Calculated properties

Compound; System; Theory; Remark; Result
bare TiN(100); "tricarbonyl(trimethylenemethane)ruthenium adsorbed on a full inhibitor layer of diethyl disulfide (bound by Et2S2 → 2 C2H5S*; 2.8 per nm²), less one molecule per cell,, 1.78 nm² cell"; rev-vdW-DF2//r2SCAN+rVV10; not checked against measurements; molecular adsorption energy (negative if bound) -0.61 eV
amorphous HfO₂ surface bearing 6.7 OH groups per nm²; "reaction O-H* + Hf(NMe2)4 → O-Hf(NMe2)3* + HNMe2 (Hf(NMe2)4 = tetrakis(dimethylamido)hafnium) at a full inhibitor layer of dichlorodimethylsilane (bound by SiMe2Cl2 + H* → SiC2H6Cl* + HCl; 3.3 per nm²), 1.19 nm² surface unit cell, gas-phase pressure of 10 Pa"; transition-state theory on optB88-vdW//r2SCAN+rVV10; "not checked against measurements; one patch of a glass that a learned potential made; with estimated vibrations"; log10 of the rate constant of the reaction from the adsorbed state in s⁻¹ (250 °C) -11.6
clean (0001) surface of ruthenium; "reaction HfCp2Me2 → C12H15Hf* + H* (by C-H scission; HfCp2Me2 = bis(cyclopentadienyl)dimethylhafnium) at a full inhibitor layer of butanethiol (bound by BuSH → C4H9S* + ½ H2; 5.7 per nm²), less one molecule per cell,, 1.57 nm² supercell"; r2SCAN+rVV10; "not checked against measurements; the inhibitors move aside, over an unknown barrier"; reaction energy (from the separated reactants to the adsorbed products) 0.32 eV
clean (110) surface of tungsten; "tricarbonyl(trimethylenemethane)ruthenium adsorbed on a full inhibitor layer of aniline (bound by aniline → C6H6N* + ½ H2; 2.7 per nm²), 1.48 nm² surface unit cell, gas-phase pressure of 10 Pa"; transition-state theory on optB88-vdW//r2SCAN+rVV10; "not checked against measurements; with estimated vibrations"; log10 of the equilibrium fractional coverage by the intact molecule, ignoring reactions (250 °C) -6.7
amorphous SiO₂ surface bearing 4.1 OH groups per nm²; "reaction [C6H5O]* + Ru(tmm)(CO)3 → [C6H5O]Ru(tmm)(CO)2* + CO (Ru(tmm)(CO)3 = tricarbonyl(trimethylenemethane)ruthenium) at a full inhibitor layer of phenol (bound by phenol + OH* → C6H5O* + H2O; 4.1 per nm²), 1.45 nm² supercell"; r2SCAN+rVV10; "not checked against measurements; from a constrained structure, not a true saddle; one patch of a glass that a learned potential made; the slab has a lower form"; "transition-state energy (relative to the separated reactants) 4.01 eV; activation barrier (from the adsorbed state) 4.56 eV"
clean (111) surface of copper; reaction Ru(PhEt)(Et-chd) → RuC8H12* + C8H10* (Ru(PhEt)(Et-chd) = (1-ethyl-1,4-cyclohexadiene)(ethylbenzene)ruthenium), 1.48 nm² surface unit cell, gas-phase pressure of 10 Pa; transition-state theory on optB88-vdW//r2SCAN+rVV10; "r2SCAN+rVV10 missed its lab check on sticking probabilities; an approximate top, which may be no true saddle; with estimated vibrations"; log10 of the rate constant of the reaction from the adsorbed state in s⁻¹ (250 °C) 5.3
H/Si₀.₅Ge₀.₅(100)-(2×1) (two H per dimer, one on each atom); reaction Ru(dmbd)(CO)3 → Ru(dmbd)(CO)2* + CO (Ru(dmbd)(CO)3 = tricarbonyl(2,3-dimethylbutadiene)ruthenium), 1.22 nm² supercell; HSE06-D3(BJ)//r2SCAN+rVV10; "r2SCAN+rVV10 missed its lab check on barriers; one random arrangement of the alloy"; "activation barrier (from the adsorbed state) 1.66 eV; transition-state energy (relative to the separated reactants) 0.95 eV"
a-Si₃N₄ surface at coverages of 4.3 nm⁻² for F and 4.3 nm⁻² for NH; tetrakis(ethylmethylamido)hafnium adsorbed, 1.16 nm² supercell; transition-state theory on rev-vdW-DF2//r2SCAN+rVV10; "not checked against measurements; crowded by its periodic images; one patch of a glass that a learned potential made; the slab has a lower form"; "Arrhenius activation energy of molecular desorption (250 °C) 0.93 eV; log10 of the rate constant of molecular desorption in s⁻¹ (150 °C) 10.4; log10 of the rate constant of molecular desorption in s⁻¹ (250 °C) 12.5"
amorphous Al₂O₃ surface bearing 7.2 OH groups per nm²; "reaction C8H11O2Si* + H* → C6H6 + C2H6O2Si* at a full inhibitor layer of trimethoxy(phenyl)silane (bound by SiPh(OMe)3 + H* → SiC8H11O2* + CH4O; 1.8 per nm²), 1.11 nm² supercell"; r2SCAN+rVV10; "this method missed its lab check on layers' densities and losses; one patch of a glass that a learned potential made; the gaseous product is hardly bound there; the slab has a lower form"; reaction energy (to the adsorbed products) 1.38 eV